Relaxed structures from a DFT study of Mo at the coincidence interface of W(001) with TiN(001)

They can include metastable forms and reference structures, such as a clean host or a free molecule. Learned potentials proposed many of the starting structures, and made any amorphous part.

A periodic cell (MoN36Ti36W70), relaxed in r2SCAN with the first 26 atoms held:
143
Lattice="6.3378 6.3378 0 -6.3378 6.3378 0 -0.3245 -0.1591 23.2528" pbc="T T T"
N -2.118 2.062 18.87
N -2.119 6.201 18.91
Ti 0.068 2.067 19.05
Ti -2.116 4.141 18.964
Ti 2.026 4.206 18.97
Ti -4.272 6.193 19.004
Ti 0.036 6.19 19.003
Ti 2.041 8.398 19.037
Ti 0.068 10.536 18.996
N -4.201 4.13 19.093
N -0.037 4.132 19.072
Ti 4.22 6.175 19.131
N -6.37 6.317 19.1
N 2.133 6.314 19.102
N -4.193 8.297 19.132
N -0.04 8.288 19.119
Ti -2.117 8.389 19.137
N -2.12 10.441 19.359
W -0.519 0.673 21.23
W -3.765 3.986 21.232
W -0.496 3.985 21.228
W 2.596 7.008 21.234
W -3.68 7.329 21.275
W -0.574 7.338 21.261
W 2.849 3.907 21.353
W -0.785 10.265 21.368
W -0.217 0.974 1.13
W -3.381 4.135 1.12
W -0.232 4.134 1.122
W -3.4 7.287 1.142
W -0.211 7.288 1.137
W 2.943 7.314 1.132
W 2.933 4.138 1.154
W -0.209 10.476 1.156
W 1.357 2.547 2.705
W -1.806 2.554 2.683
W -4.972 5.718 2.708
W -1.807 5.713 2.687
W 1.361 5.72 2.703
W 4.532 5.727 2.724
W -1.806 8.884 2.74
W 1.369 8.887 2.708
W -0.221 0.964 4.288
W -3.39 4.134 4.285
W -0.219 4.134 4.292
W 2.95 4.133 4.295
W -3.392 7.3 4.3
W -0.22 7.304 4.29
W 2.947 7.305 4.297
W -0.221 10.472 4.296
W -1.802 2.548 5.854
W 1.369 2.547 5.871
W -4.978 5.719 5.886
W -1.802 5.72 5.855
W 1.369 5.72 5.869
W 4.53 5.718 5.898
W -1.809 8.889 5.903
W 1.36 8.887 5.884
W -0.217 0.964 7.444
W -3.386 4.134 7.437
W 2.949 4.134 7.448
W -0.216 7.304 7.444
W -0.228 10.469 7.444
W -0.202 4.132 7.452
W -3.397 7.302 7.471
W 2.943 7.306 7.468
W -1.782 2.567 8.994
W -1.778 5.697 8.993
Mo 1.347 2.559 9.071
W -4.987 5.695 9.076
W 1.354 5.715 9.062
W 4.522 5.729 9.091
W -1.816 8.872 9.093
W 1.35 8.912 9.078
W -0.272 1.161 10.549
W -3.065 4.133 10.548
W 2.835 4.126 10.539
W -0.225 10.473 10.536
W -0.279 7.099 10.557
W -3.434 7.153 10.572
W 2.902 7.442 10.573
N -2.183 4.131 12.524
N -0.044 1.97 12.555
Ti -0.027 4.131 12.572
N 2.143 4.13 12.599
N -0.044 6.292 12.561
Ti -2.099 2.059 12.675
Ti -2.101 6.205 12.682
Ti 2.032 6.178 12.691
N -4.191 6.313 12.678
N 2.147 8.29 12.677
Ti -4.307 8.421 12.688
N -0.019 10.469 12.694
Ti -4.312 4.131 12.794
Ti -6.309 6.176 12.795
N 4.235 6.21 12.829
N -2.101 8.391 12.839
Ti 0.032 8.424 12.793
Ti -2.07 10.47 12.81
Ti -0.012 2.017 14.731
Ti -2.133 4.131 14.717
N -0.014 4.132 14.686
Ti -0.015 6.248 14.743
N -2.114 2.032 14.782
N -4.229 4.133 14.819
Ti 2.107 4.131 14.799
N -2.115 6.232 14.788
N 2.094 6.236 14.82
N -6.346 6.254 14.849
Ti -4.194 6.282 14.791
Ti 4.187 6.285 14.789
Ti -2.151 8.322 14.796
Ti 2.143 8.322 14.783
N -4.245 8.367 14.825
N -0.007 8.351 14.851
N -2.124 10.47 14.879
Ti -0.016 10.469 14.862
N 0.005 2.028 16.908
Ti -4.215 4.12 16.904
N -2.115 4.133 16.875
Ti -0.023 4.12 16.87
N 2.103 4.132 16.915
N -0.005 6.242 16.896
N -4.231 6.251 16.916
N 2.097 8.356 16.924
Ti -2.109 1.986 16.962
N 4.22 6.227 16.972
Ti -6.372 6.282 16.96
Ti -2.114 6.293 16.951
Ti 2.13 6.269 16.966
Ti -0.043 8.344 16.976
Ti -4.204 8.36 16.988
N -2.119 8.376 16.984
Ti -2.125 10.461 17.017
N -0.009 10.47 16.951
W -2.13 2.384 22.721
W -2.128 5.564 22.725
W 1.027 5.551 22.749
W 1.02 2.394 22.765
W -5.288 5.551 22.754
W 4.203 5.589 22.841
W 1.055 8.734 22.767
W -2.131 8.703 22.904

A periodic cell (MoN36Ti36W70), relaxed in r2SCAN with the first 26 atoms held:
143
Lattice="6.3378 6.3378 0 -6.3378 6.3378 0 -0.3245 -0.1591 23.2528" pbc="T T T"
N -2.118 2.062 18.87
N -2.119 6.201 18.91
Ti 0.068 2.067 19.05
Ti -2.116 4.141 18.964
Ti 2.026 4.206 18.97
Ti -4.272 6.193 19.004
Ti 0.036 6.19 19.003
Ti 2.041 8.398 19.037
Ti 0.068 10.536 18.996
N -4.201 4.13 19.093
N -0.037 4.132 19.072
Ti 4.22 6.175 19.131
N -6.37 6.317 19.1
N 2.133 6.314 19.102
N -4.193 8.297 19.132
N -0.04 8.288 19.119
Ti -2.117 8.389 19.137
N -2.12 10.441 19.359
W -0.519 0.673 21.23
W -3.765 3.986 21.232
W -0.496 3.985 21.228
W 2.596 7.008 21.234
W -3.68 7.329 21.275
W -0.574 7.338 21.261
W 2.849 3.907 21.353
W -0.785 10.265 21.368
W -0.218 0.974 1.13
W -3.382 4.135 1.12
W -0.233 4.134 1.121
W -3.401 7.287 1.141
W -0.212 7.288 1.136
W 2.942 7.314 1.132
W 2.932 4.138 1.153
W -0.21 10.476 1.155
W 1.355 2.548 2.704
W -1.808 2.554 2.683
W -4.974 5.718 2.708
W -1.808 5.713 2.687
W 1.359 5.72 2.703
W 4.53 5.727 2.724
W -1.808 8.884 2.74
W 1.368 8.887 2.707
W -0.224 0.964 4.287
W -3.392 4.134 4.284
W -0.221 4.134 4.291
W 2.948 4.134 4.294
W -3.394 7.3 4.299
W -0.222 7.304 4.289
W 2.945 7.305 4.297
W -0.223 10.472 4.296
W -1.805 2.548 5.853
W 1.366 2.547 5.869
W -4.981 5.718 5.885
W -1.806 5.721 5.852
W 1.366 5.721 5.868
W 4.527 5.718 5.897
W -1.81 8.889 5.902
W 1.358 8.887 5.885
W -0.22 0.961 7.443
W -3.39 4.134 7.436
W -0.207 4.135 7.448
W 2.948 4.134 7.447
W -0.22 7.306 7.444
W -0.232 10.47 7.443
W -3.397 7.301 7.47
W 2.941 7.306 7.471
W -1.782 2.57 8.992
W -1.784 5.699 8.991
W 1.348 2.556 9.062
W -4.993 5.693 9.078
W 1.348 5.712 9.061
W 4.519 5.729 9.095
W -1.819 8.875 9.098
W 1.345 8.914 9.079
W -3.062 4.134 10.548
W 2.823 4.134 10.544
Mo -0.219 10.471 10.534
W -0.283 1.169 10.556
W -0.283 7.094 10.558
W -3.443 7.157 10.572
W 2.897 7.447 10.573
N -2.183 4.133 12.524
N -0.044 1.972 12.559
Ti -0.028 4.132 12.576
N 2.142 4.131 12.602
N -0.044 6.292 12.562
Ti -2.1 2.061 12.678
Ti -2.102 6.206 12.683
Ti 2.032 6.179 12.693
N -4.191 6.314 12.676
N 2.148 8.29 12.675
Ti -4.307 8.421 12.691
N -0.017 10.469 12.712
Ti -4.313 4.131 12.794
Ti -6.305 6.174 12.797
N 4.239 6.209 12.825
N -2.098 8.392 12.835
Ti 0.035 8.426 12.792
Ti -2.065 10.468 12.81
Ti -0.013 2.017 14.733
Ti -2.133 4.132 14.718
N -0.013 4.133 14.687
Ti -0.015 6.248 14.744
N -2.114 2.032 14.783
N -4.229 4.133 14.82
Ti 2.108 4.132 14.798
N -2.114 6.233 14.788
N 2.095 6.237 14.82
N -6.345 6.254 14.85
Ti -4.194 6.282 14.792
Ti 4.188 6.285 14.788
Ti -2.15 8.321 14.795
Ti 2.143 8.322 14.784
N -4.244 8.367 14.825
N -0.007 8.351 14.851
N -2.123 10.47 14.878
Ti -0.014 10.469 14.872
N 0.006 2.028 16.909
Ti -4.214 4.12 16.905
N -2.114 4.133 16.875
Ti -0.022 4.12 16.869
N 2.103 4.132 16.915
N -0.004 6.242 16.896
N -4.231 6.251 16.916
N 2.097 8.356 16.924
Ti -2.109 1.986 16.962
N 4.221 6.227 16.972
Ti -6.372 6.283 16.96
Ti -2.114 6.293 16.951
Ti 2.131 6.268 16.966
Ti -0.042 8.343 16.977
Ti -4.203 8.36 16.988
N -2.119 8.376 16.983
Ti -2.125 10.461 17.016
N -0.009 10.47 16.954
W -2.131 2.384 22.721
W -2.129 5.564 22.725
W 1.026 5.551 22.749
W 1.019 2.394 22.765
W -5.289 5.551 22.754
W 4.203 5.59 22.841
W 1.054 8.734 22.767
W -2.132 8.704 22.904

A slab (MoN36Ti36W71), relaxed in r2SCAN with the first 26 atoms held:
144
Lattice="6.3378 6.3378 0 -6.3378 6.3378 0 0 0 34.14" pbc="T T F"
N 4.22 8.4 12.74
Ti -2.116 4.141 12.835
Ti 2.026 4.206 12.84
N -2.119 6.201 12.781
Ti 0.068 2.067 12.921
N -0.037 4.132 12.942
Ti -4.272 6.193 12.874
Ti 0.036 6.19 12.873
Ti 2.041 8.398 12.907
Ti 0.068 10.536 12.866
Ti 4.22 6.175 13.001
N 2.133 6.314 12.973
N 6.306 6.317 12.971
N -4.193 8.297 13.003
N -0.04 8.288 12.989
Ti -2.117 8.389 13.007
N 2.137 10.468 12.963
N -2.12 10.441 13.229
W -0.519 0.673 15.1
W -3.765 3.986 15.102
W -0.496 3.985 15.098
W 2.596 7.008 15.104
W -3.68 7.329 15.145
W -0.574 7.338 15.132
W 2.849 3.907 15.223
W -0.785 10.265 15.238
N -0.006 2.019 6.5
N -2.118 4.13 6.495
N 2.115 4.129 6.529
N -4.228 6.248 6.506
N -0.008 6.248 6.504
N 4.22 6.244 6.501
N -2.118 8.356 6.508
N 2.109 8.357 6.502
N -0.013 10.467 6.53
Ti 4.22 8.357 6.644
Ti -0.005 4.13 6.668
Ti -2.118 6.245 6.653
Ti 2.112 6.245 6.678
Ti -4.227 8.355 6.68
Ti -0.008 8.356 6.681
Ti -2.118 10.469 6.691
Ti 2.108 10.469 6.669
Ti -0.009 12.582 6.679
N -2.118 6.246 8.645
N 4.22 8.356 8.639
Ti 0.002 2.018 8.665
Ti -2.118 4.134 8.657
N -0.006 4.13 8.655
Ti 2.105 4.136 8.713
Ti -4.238 6.241 8.677
Ti 0.003 6.241 8.675
N 2.113 6.247 8.68
Ti 4.22 6.242 8.66
N -4.227 8.359 8.685
Ti -2.118 8.358 8.667
N -0.009 8.359 8.685
Ti 2.101 8.357 8.668
N -2.117 10.47 8.699
Ti -0.002 10.473 8.714
N 2.108 10.468 8.659
N -0.01 12.584 8.683
Ti -0.018 4.121 10.746
N 0.006 2.024 10.804
N -2.119 4.133 10.767
N 2.114 4.133 10.808
N -4.233 6.245 10.794
N -0.003 6.246 10.791
N 4.22 6.23 10.835
Ti -2.118 6.289 10.802
Ti 2.136 6.277 10.796
Ti -4.198 8.348 10.82
Ti -0.041 8.347 10.816
Ti 4.224 8.325 10.817
N -2.118 8.374 10.847
N 2.097 8.361 10.803
Ti -2.116 10.46 10.844
N -0.012 10.47 10.819
Ti 2.116 10.46 10.755
Ti -0.033 12.614 10.8
W -2.132 2.383 16.594
W 1.019 2.394 16.637
W -5.288 5.552 16.623
W -2.129 5.564 16.599
W 1.024 5.552 16.619
W 1.055 8.735 16.637
W 4.202 5.59 16.711
W -2.131 8.704 16.776
W -3.706 3.975 18.247
W -0.558 3.975 18.246
W -0.544 0.815 18.258
W 2.606 3.978 18.28
W -3.726 7.127 18.266
W -0.538 7.127 18.264
W 2.616 7.153 18.257
W -0.534 10.317 18.283
W -2.132 2.393 19.814
W 1.029 2.388 19.831
W -5.298 5.558 19.83
W -2.132 5.551 19.819
W 1.034 5.558 19.83
W 4.205 5.565 19.847
W 1.043 8.726 19.831
W -2.132 8.725 19.861
W -0.549 0.804 21.418
W -3.717 3.971 21.416
W -0.548 3.974 21.416
W 2.619 3.972 21.425
W -3.717 7.141 21.42
W -0.548 7.139 21.42
W 2.622 7.144 21.418
W -0.546 10.312 21.426
W -2.132 2.388 22.999
W 1.035 2.388 23.003
W -5.301 5.557 23.001
W -2.132 5.555 23
W 1.036 5.557 23.002
W 4.205 5.557 23.006
W -2.132 8.725 23.009
W 1.037 8.725 23.001
W -0.558 0.796 24.584
W -3.724 3.962 24.584
W -0.538 3.982 24.585
W 2.608 3.963 24.582
W -0.557 7.128 24.582
W 2.629 7.149 24.584
W -3.706 7.15 24.581
W -0.537 10.32 24.583
W -2.108 2.411 26.176
W 1.013 2.365 26.18
W -2.154 5.532 26.18
W 4.179 5.53 26.177
W -5.275 5.583 26.172
W 1.056 5.576 26.186
W -2.109 8.749 26.172
W 1.012 8.698 26.175
W 2.455 3.784 27.646
W -0.736 6.977 27.645
Mo -0.35 4.172 27.675
W 5.604 6.948 27.654
W -3.529 7.327 27.652
W 2.81 7.331 27.654
W 2.429 10.123 27.654
W -0.351 10.503 27.657

A slab (MoN36Ti36W70), relaxed in r2SCAN with the first 26 atoms held:
143
Lattice="6.3378 6.3378 0 -6.3378 6.3378 0 0 0 34.14" pbc="T T F"
N 4.22 8.4 12.74
Ti -2.116 4.141 12.835
Ti 2.026 4.206 12.84
N -2.119 6.201 12.781
Ti 0.068 2.067 12.921
N -0.037 4.132 12.942
Ti -4.272 6.193 12.874
Ti 0.036 6.19 12.873
Ti 2.041 8.398 12.907
Ti 0.068 10.536 12.866
Ti 4.22 6.175 13.001
N 2.133 6.314 12.973
N 6.306 6.317 12.971
N -4.193 8.297 13.003
N -0.04 8.288 12.989
Ti -2.117 8.389 13.007
N 2.137 10.468 12.963
N -2.12 10.441 13.229
W -0.519 0.673 15.1
W -3.765 3.986 15.102
W -0.496 3.985 15.098
W 2.596 7.008 15.104
W -3.68 7.329 15.145
W -0.574 7.338 15.132
W 2.849 3.907 15.223
W -0.785 10.265 15.238
N -0.006 2.019 6.5
N -2.118 4.13 6.495
N 2.115 4.129 6.529
N -4.228 6.248 6.506
N -0.008 6.249 6.504
N 4.22 6.244 6.501
N -2.118 8.357 6.508
N 2.109 8.357 6.502
N -0.012 10.467 6.53
Ti 4.22 8.357 6.645
Ti -0.005 4.13 6.667
Ti -2.118 6.245 6.653
Ti 2.112 6.245 6.678
Ti -4.227 8.356 6.68
Ti -0.008 8.356 6.681
Ti -2.117 10.469 6.691
Ti 2.108 10.469 6.669
Ti -0.009 12.583 6.679
N -2.118 6.246 8.645
N 4.22 8.356 8.639
Ti 0.002 2.018 8.665
Ti -2.118 4.134 8.656
N -0.006 4.13 8.655
Ti 2.105 4.136 8.713
Ti -4.238 6.241 8.677
Ti 0.003 6.241 8.675
N 2.113 6.247 8.68
Ti 4.221 6.242 8.66
N -4.227 8.359 8.685
Ti -2.118 8.358 8.668
N -0.009 8.359 8.685
Ti 2.101 8.357 8.668
N -2.117 10.47 8.699
Ti -0.002 10.474 8.714
N 2.108 10.468 8.659
N -0.01 12.584 8.683
Ti -0.018 4.121 10.746
N 0.006 2.024 10.804
N -2.119 4.133 10.767
N 2.114 4.133 10.808
N -4.233 6.245 10.794
N -0.003 6.246 10.791
N 4.22 6.23 10.835
Ti -2.118 6.288 10.802
Ti 2.136 6.277 10.796
Ti -4.198 8.348 10.82
Ti -0.041 8.347 10.816
Ti 4.224 8.325 10.817
N -2.118 8.374 10.848
N 2.097 8.361 10.803
Ti -2.116 10.46 10.844
N -0.012 10.47 10.82
Ti 2.116 10.46 10.755
Ti -0.033 12.614 10.8
W -2.131 2.385 16.593
W 1.019 2.395 16.637
W -5.287 5.553 16.623
W -2.129 5.564 16.6
W 1.024 5.552 16.62
W 1.055 8.734 16.639
W 4.202 5.591 16.711
W -2.131 8.705 16.779
W -3.707 3.975 18.247
W -0.558 3.975 18.247
W -0.543 0.815 18.257
W 2.606 3.98 18.278
W -3.725 7.127 18.267
W -0.537 7.128 18.261
W 2.616 7.154 18.261
W -0.534 10.317 18.284
W -2.133 2.393 19.811
W 1.03 2.388 19.83
W -5.299 5.558 19.831
W -2.133 5.552 19.821
W 1.035 5.559 19.833
W 4.207 5.566 19.847
W 1.043 8.727 19.833
W -2.131 8.725 19.865
W -0.549 0.805 21.415
W -3.717 3.971 21.413
W -0.549 3.974 21.421
W 2.621 3.973 21.417
W -3.717 7.142 21.42
W -0.547 7.14 21.412
W 2.621 7.144 21.426
W -0.546 10.311 21.423
W -2.131 2.39 22.987
W 1.032 2.392 22.995
W -5.299 5.557 22.998
W -2.128 5.552 23.001
W 1.031 5.553 23.008
W 4.202 5.556 23.004
W -2.133 8.722 23.015
W 1.037 8.72 23.006
W -0.552 0.814 24.571
W -3.705 3.965 24.57
W -0.546 3.986 24.613
W 2.604 3.96 24.554
W -0.558 7.115 24.561
W 2.616 7.14 24.599
W -3.698 7.157 24.577
W -0.549 10.303 24.573
W -2.113 2.411 26.145
W -5.27 5.579 26.14
W 1.048 2.398 26.179
W 1.028 5.55 26.219
W 4.177 5.521 26.158
W -2.132 5.576 26.211
W -2.127 8.713 26.218
W 0.994 8.685 26.18
W 2.644 3.926 27.568
W 5.661 6.938 27.631
Mo -0.561 7.093 27.59
W -3.784 7.215 27.588
W 2.826 7.329 27.641
W 2.446 10.142 27.618
W -0.376 10.539 27.636

A slab (MoN36Ti36W70), relaxed in r2SCAN with the first 26 atoms held:
143
Lattice="6.3378 6.3378 0 -6.3378 6.3378 0 0 0 34.14" pbc="T T F"
N 4.22 8.4 12.74
Ti -2.116 4.141 12.835
Ti 2.026 4.206 12.84
N -2.119 6.201 12.781
Ti 0.068 2.067 12.921
N -0.037 4.132 12.942
Ti -4.272 6.193 12.874
Ti 0.036 6.19 12.873
Ti 2.041 8.398 12.907
Ti 0.068 10.536 12.866
Ti 4.22 6.175 13.001
N 2.133 6.314 12.973
N 6.306 6.317 12.971
N -4.193 8.297 13.003
N -0.04 8.288 12.989
Ti -2.117 8.389 13.007
N 2.137 10.468 12.963
N -2.12 10.441 13.229
W -0.519 0.673 15.1
W -3.765 3.986 15.102
W -0.496 3.985 15.098
W 2.596 7.008 15.104
W -3.68 7.329 15.145
W -0.574 7.338 15.132
W 2.849 3.907 15.223
W -0.785 10.265 15.238
N -0.006 2.02 6.5
N -2.118 4.131 6.495
N 2.115 4.129 6.529
N -4.228 6.248 6.506
N -0.008 6.249 6.505
N 4.22 6.244 6.501
N -2.118 8.357 6.508
N 2.109 8.357 6.502
N -0.012 10.467 6.53
Ti 4.22 8.357 6.645
Ti -0.005 4.13 6.668
Ti -2.119 6.245 6.653
Ti 2.112 6.245 6.678
Ti -4.226 8.356 6.68
Ti -0.009 8.357 6.681
Ti -2.117 10.471 6.691
Ti 2.108 10.469 6.669
Ti -0.009 12.584 6.679
N -2.118 6.246 8.645
N 4.22 8.356 8.639
Ti 0.002 2.018 8.666
Ti -2.118 4.134 8.656
N -0.006 4.13 8.655
Ti 2.105 4.137 8.713
Ti -4.238 6.241 8.677
Ti 0.003 6.241 8.675
N 2.113 6.248 8.68
Ti 4.221 6.242 8.66
N -4.227 8.359 8.685
Ti -2.118 8.359 8.668
N -0.009 8.36 8.684
Ti 2.1 8.357 8.668
N -2.117 10.47 8.699
Ti -0.002 10.474 8.714
N 2.108 10.468 8.659
N -0.01 12.585 8.683
Ti -0.018 4.122 10.746
N 0.007 2.024 10.804
N -2.119 4.133 10.768
N 2.114 4.133 10.808
N -4.233 6.245 10.794
N -0.003 6.246 10.791
N 4.22 6.23 10.835
Ti -2.118 6.289 10.802
Ti 2.136 6.277 10.796
Ti -4.198 8.348 10.82
Ti -0.041 8.347 10.816
Ti 4.224 8.325 10.817
N -2.118 8.374 10.848
N 2.097 8.361 10.803
Ti -2.115 10.46 10.844
N -0.012 10.47 10.82
Ti 2.116 10.46 10.755
Ti -0.033 12.614 10.801
W -2.131 2.385 16.593
W 1.019 2.394 16.637
W -5.287 5.552 16.623
W -2.129 5.564 16.6
W 1.024 5.551 16.62
W 1.055 8.734 16.638
W 4.202 5.59 16.712
W -2.131 8.705 16.779
W -3.707 3.974 18.247
W -0.559 3.974 18.247
W -0.544 0.814 18.257
W 2.606 3.979 18.278
W -3.726 7.126 18.267
W -0.538 7.127 18.261
W 2.615 7.153 18.261
W -0.534 10.316 18.284
W -2.134 2.391 19.811
W 1.029 2.386 19.831
W -5.299 5.556 19.831
W -2.134 5.55 19.819
W 1.034 5.558 19.833
W 4.206 5.564 19.848
W 1.042 8.726 19.832
W -2.132 8.724 19.865
W -0.55 0.803 21.415
W -3.718 3.97 21.413
W -0.549 3.972 21.421
W 2.62 3.971 21.418
W -3.717 7.14 21.42
W -0.548 7.139 21.413
W 2.62 7.142 21.426
W -0.548 10.31 21.423
W -2.132 2.387 22.985
W 1.031 2.39 22.999
W -5.301 5.556 23
W -2.129 5.55 22.997
W 1.03 5.551 23.006
W 4.2 5.554 23.009
W -2.135 8.722 23.015
W 1.035 8.719 23.003
W -0.553 0.81 24.571
W -3.709 3.966 24.57
W -0.543 3.976 24.608
W 2.601 3.959 24.557
W -0.559 7.119 24.556
W 2.617 7.137 24.598
W -3.701 7.154 24.577
W -0.549 10.308 24.575
W -2.115 2.404 26.141
W 1.05 2.386 26.194
W 1.026 5.545 26.213
W 4.172 5.515 26.176
W -5.276 5.581 26.152
W -2.131 5.568 26.195
W -2.134 8.723 26.218
W 0.995 8.691 26.175
W 2.595 3.944 27.571
W 5.631 6.977 27.619
W -0.572 7.114 27.571
W -3.694 7.159 27.585
W 2.807 7.33 27.641
W 2.458 10.151 27.618
Mo -0.33 10.529 27.653

A slab (MoN36Ti36W70), relaxed in r2SCAN with the first 26 atoms held:
143
Lattice="6.3378 6.3378 0 -6.3378 6.3378 0 0 0 34.14" pbc="T T F"
N 4.22 8.4 12.74
Ti -2.116 4.141 12.835
Ti 2.026 4.206 12.84
N -2.119 6.201 12.781
Ti 0.068 2.067 12.921
N -0.037 4.132 12.942
Ti -4.272 6.193 12.874
Ti 0.036 6.19 12.873
Ti 2.041 8.398 12.907
Ti 0.068 10.536 12.866
Ti 4.22 6.175 13.001
N 2.133 6.314 12.973
N 6.306 6.317 12.971
N -4.193 8.297 13.003
N -0.04 8.288 12.989
Ti -2.117 8.389 13.007
N 2.137 10.468 12.963
N -2.12 10.441 13.229
W -0.519 0.673 15.1
W -3.765 3.986 15.102
W -0.496 3.985 15.098
W 2.596 7.008 15.104
W -3.68 7.329 15.145
W -0.574 7.338 15.132
W 2.849 3.907 15.223
W -0.785 10.265 15.238
N -0.006 2.019 6.5
N -2.118 4.13 6.495
N 2.115 4.129 6.529
N -4.228 6.247 6.506
N -0.008 6.248 6.504
N 4.22 6.244 6.501
N -2.118 8.357 6.508
N 2.109 8.357 6.502
N -0.012 10.467 6.53
Ti 4.22 8.357 6.645
Ti -0.005 4.13 6.667
Ti -2.119 6.245 6.653
Ti 2.112 6.245 6.678
Ti -4.227 8.356 6.68
Ti -0.009 8.356 6.681
Ti -2.117 10.47 6.691
Ti 2.108 10.469 6.669
Ti -0.009 12.583 6.679
N -2.118 6.246 8.645
N 4.22 8.356 8.639
Ti 0.002 2.018 8.665
Ti -2.118 4.134 8.657
N -0.006 4.13 8.655
Ti 2.105 4.136 8.713
Ti -4.238 6.241 8.677
Ti 0.003 6.241 8.675
N 2.113 6.247 8.68
Ti 4.22 6.242 8.66
N -4.227 8.359 8.685
Ti -2.118 8.358 8.667
N -0.009 8.359 8.685
Ti 2.101 8.357 8.668
N -2.117 10.47 8.699
Ti -0.002 10.474 8.714
N 2.108 10.468 8.659
N -0.01 12.584 8.683
Ti -0.018 4.121 10.746
N 0.007 2.024 10.804
N -2.119 4.133 10.767
N 2.114 4.133 10.808
N -4.233 6.245 10.794
N -0.003 6.246 10.791
N 4.22 6.23 10.835
Ti -2.118 6.288 10.802
Ti 2.136 6.277 10.796
Ti -4.197 8.348 10.82
Ti -0.041 8.347 10.816
Ti 4.224 8.325 10.817
N -2.118 8.374 10.847
N 2.097 8.361 10.803
Ti -2.116 10.46 10.844
N -0.012 10.47 10.82
Ti 2.116 10.46 10.756
Ti -0.033 12.614 10.8
W -2.131 2.387 16.596
W 1.018 2.395 16.635
W -5.287 5.554 16.625
W -2.129 5.564 16.601
W 1.023 5.553 16.62
W 1.055 8.735 16.64
W 4.203 5.591 16.711
W -2.132 8.705 16.777
W -3.707 3.978 18.244
W -0.559 3.977 18.247
W -0.544 0.816 18.257
W 2.606 3.981 18.281
W -3.725 7.129 18.27
W -0.538 7.13 18.261
W 2.616 7.156 18.258
W -0.534 10.319 18.284
W -2.132 2.395 19.815
W 1.031 2.391 19.829
W -5.299 5.561 19.833
W -2.133 5.557 19.822
W 1.034 5.561 19.83
W 4.206 5.569 19.846
W 1.042 8.73 19.835
W -2.132 8.729 19.863
W -0.545 0.808 21.415
W -3.716 3.976 21.408
W -0.55 3.977 21.421
W 2.621 3.975 21.424
W -3.717 7.143 21.429
W -0.545 7.144 21.412
W 2.621 7.148 21.418
W -0.547 10.316 21.424
W -2.126 2.397 23
W 1.035 2.393 22.99
W -5.296 5.561 23.006
W -2.127 5.555 23.006
W 1.031 5.557 22.997
W 4.204 5.563 23.004
W -2.131 8.727 23.01
W 1.041 8.728 23.005
W -0.542 0.82 24.573
W -3.691 3.964 24.559
W -0.56 3.98 24.615
W 2.612 3.972 24.573
W -3.714 7.14 24.599
W -0.534 7.127 24.554
W 2.604 7.164 24.577
W -0.542 10.314 24.573
W 1.016 2.412 26.147
W 4.179 5.594 26.145
W -2.151 2.395 26.208
W -5.259 5.518 26.176
W -2.126 5.553 26.218
W 1.029 5.573 26.188
W -2.091 8.699 26.162
W 1.045 8.736 26.215
W -0.375 0.627 27.622
W 2.823 3.832 27.632
Mo -3.67 3.959 27.588
W 2.56 7.11 27.582
W -0.507 7.157 27.568
W -3.905 7.347 27.644
W -0.767 10.5 27.636
